Calculated properties

Q: What does hybrid DFT (HSE06) give for trigonal KCrS₂ (101̄0) (space group P3̄m1) (d_slab = 9.3 Å)?
A: The magnetic moment is 0.75 μB/atom.

Task: estimate the GAM result for a Vac_Te⁰ center (site 5 of 6) in orthorhombic MgCdZn₄Te₆ (space group Pmm2) (24-atom cell, μi = μi(pure element)) (remark: doubtful: it includes the strain energy of another functional's geometry).
Answer: defect formation energy 2.12 eV